First-principles data

At the DD-r2SCANH with spin-orbit coupling level, rhombohedral perovskite LaGaO₃ shows a computed band gap of 6.42 eV. Experiment gives LaGaO3 (orthorhombic perovskite, Pnma) a band gap of 4.4 eV.
According to HSE, the sodium lead bromide Na₂Pb₃Br₈ (R3̄m, No. 166) has a computed band gap of 3.73 eV.